Simulation summary

Mn5(AsO4)3Cl in P63/m by Boltzmann equation in r2SCAN+U -> κC/(κP + κC) at room temperature (r2SCAN+U phonon BTE) 22.62 %, average frequency-normalised phonon broadening at room temperature from r2SCAN+U Boltzmann transport calculations 3.30 %
double perovskite Ca2ScSbO6 by Slack's formula on r2SCAN's elastic constants -> Slack-model lattice thermal conductivity κL at room temperature 13.17 W/mK
K3BP2 in C2/c, (010) surface plane by DFT-r2SCAN -> surface energy 0.3 J m-2
CuMg2GaSe4 in I-4 by r2SCAN+rVV10 -> D_calc 4.36 g/cm^3, energy above the convex hull of competing phases 38 meV per atom, E_coh 3.68 eV atom⁻¹
InAlO2 in Pna21 by r2SCAN+rVV10 -> D_calc 4.55 g/cm^3, energy above the convex hull of competing phases 209 meV per atom, E_coh 5.32 eV atom⁻¹
HgTi5S8 in C2/m by r2SCAN+rVV10 -> enthalpy of formation -1.5 eV atom⁻¹
Li2CdTiO4 in I-42m by DFT-r2SCAN -> D_calc 4.16 g/cm^3, energy above the convex hull of competing phases 59 meV per atom
La4Pb2O in I4/mmm, (001) surface by DFT-r2SCAN -> WF 2.6 eV
D019 Co3Pt in P63/mmc by DFT-r2SCAN -> magnetization M 1.5 Bohr magnetons per atom
YB in R-3m, (0001) surface plane by r2SCAN+D4 -> WF 3.8 eV
InSe2 in C2/m by r2SCAN+rVV10 -> D_calc 5.78 g/cm^3, energy above the convex hull of competing phases 49 meV per atom, E_coh 3.20 eV atom⁻¹
MnV2O5 in Cmcm by r2SCAN+U (remark: without scattering by spins) -> lattice thermal conductivity along the a axis at room temperature from the Boltzmann transport equation with r2SCAN+U 9.90 W/mK, b-axis κL at room temperature from the phonon BTE with r2SCAN+U 9.68 W/mK, κph ∥ c (300 K, BTE, r2SCAN with Hubbard U) 10.24 W/mK, lattice thermal conductivity along the most conductive direction at room temperature (BTE, r2SCAN+U) 10.24 W/mK, κl,avg (300 K, isotopically pure, BTE, r²SCAN+U) 9.94 W/mK
CuCo5S8 in F-43m by revTPSS (remark: the magnetic order is undecided) -> maximum local moment m_max 1.47 μB, magnetization 0.11 T, absolute spin polarisation at the Fermi level 85 %, energetic preference for ferromagnetism over the lowest-lying alternative ordering 7 meV per magnetic atom
ZnInAsSe in Pmn21, temperature: 300, grain: 20 by DFT-HSE06 -> κL along c at room temperature (HSE06, phonon BTE) 9.77 W/mK
TcAlSi in I4mm by DFT-r2SCAN -> bulk elastic modulus 206 GPa
Cd2SiS4 in I-4, temperature: 300 by Boltzmann equation in r2SCAN -> Tr(κL)/3 at room temperature from DFT (r2SCAN) and the Boltzmann transport equation 4.61 W/mK, smallest principal value of the lattice thermal conductivity tensor at room temperature from the Boltzmann transport equation with r²SCAN 3.67 W/mK, anisotropy factor κ_lat(max)/κ_lat(min) at room temperature from the BTE with the r2SCAN meta-GGA 1.39, mean ratio of phonon line width to phonon frequency at room temperature (DFT-BTE, r2SCAN) 1.85 %, fractional contribution of intermode tunnelling to κph at room temperature from the phonon Boltzmann equation in r2SCAN 1.54 %
LaInO in P4/nmm by DFT-r2SCAN -> D_calc 6.25 g/cm^3, energy above the convex hull of competing phases 29 meV per atom, E_coh 5.34 eV atom⁻¹, electronic density of states at the Fermi level N(EF) 0.48 per eV per atom
Ce2Tc in I4/mmm by Eliashberg theory (on r2SCAN's linear response, with PBEsol's spin-orbit correction) -> linear specific heat coefficient γel (r2SCAN, incl. any SOC correction) 8.49 mJ/(mol K²), Tc (anisotropic Eliashberg, r2SCAN, any SOC correction included) 0.0 K, total EPC strength 0.27, superconducting critical temperature Tc (isotropic Migdal–Eliashberg, r2SCAN, with any spin–orbit coupling correction) 0.0 K, product λ⟨ω²⟩ of EPC constant and mean square phonon frequency in r2SCAN, with any SOC correction 41 meV², Allen–Dynes logarithmic average frequency 10.4 meV
LaIrGe2 in Cmcm, (111) surface plane by DFT-r2SCAN -> surface energy 1.2 J m-2
Ba2NiRuO6 in P63/mmc by DFT-r2SCAN -> bulk elastic modulus 119 GPa
Hf2ZrSi2 in P4/mbm by DFT-r2SCAN -> cell volume per atom 18 Å³/atom
Sr3Hf2O7 in Ccce by PBE0 -> enthalpy of formation -3.4 eV atom⁻¹
CeAuIn in P-62m by DFT-r2SCAN (remark: the magnetic order is undecided) -> magnetization M 0.4 Bohr magnetons per atom
Ga2SiTe in I-42d by at 0 K, r2SCAN -> largest clamped electro-optic coefficient 4.46 pm/V, maximum clamped electro-optic figure of merit n³r/ε (ε along the field) 13.10 pm/V, maximum clamped electro-optic figure of merit n³r 192.2 pm/V